DFT results

compound & space group & case & functional & result \\
\hline
Hf3N4H2 & R-3m & - & r2SCAN & rigidity modulus 68 GPa; modulus of elasticity 164 GPa \\
Tl4In2Cr3Hf3Se16 & P2 & - & r2SCAN & E_form -0.94 eV/atom \\
Sr2ZrGeO6 & I4/m & point defect Cu_i & the study of a defect (r2SCAN, against HSE06's band edges) & mid-gap defect formation energy in the most favourable chemical-potential limit 4.29 eV; formation energy of interstitial Cu at mid-gap, referenced to elemental Cu 4.29 eV \\
TiBBi & Cmcm & - & r2SCAN & density 8.21 g cm⁻³; energy above the convex hull of competing phases 132 meV per atom; cohesive energy per atom 4.89 eV/atom; DOS at EF 0.35 per eV per atom \\